DFT results

- a-Si₃N₄ with 4.3 NH₂/nm² and 4.3 NH/nm², etch step (*N)2(*NH)Si(NH2) + HF(g) → (*N)2SiF(NH2)···*NH2 (HF adding across the Si-N back bond (to *NH)), at the Si that starts bonded to N at 1.71, N at 1.71, N at 1.81 and N at 1.85 Å, 1.16 nm² cell: r2SCAN+rVV10 (remark: one patch of a glass that a learned potential made; one site of one small amorphous model; the surface is metastable, as it has a lower form) Hirshfeld charge of the reacting N atom (at the transition state) -0.20 e, Hirshfeld charge of the reacting F atom (at the transition state) -0.37 e, Hirshfeld charge of the reacting H atom (at the transition state) 0.11 e